Calculations on Ru(dmbd)(CO)3 adsorbed on Ru(0001) precovered with 10.1 H per nm² (1.59 nm² cell, dmbd: 2,3-dimethylbutadiene) with rev-vdW-DF2 (remark: the search may have missed a lower arrangement of the layer) yield a nearest-neighbour distance from adsorbate Ru to surface Ru of 2.59 Å, a shortest C–Ru bond length between adsorbate and surface of 2.04 Å, a length of the longest Ru-C bond within the adsorbed species of 2.32 Å, a longest C-C bond length in the adsorbate of 1.51 Å, a Ru–O bond length in the adsorbate of 2.28 Å and a length of the longest C-O bond within the adsorbed species of 1.24 Å.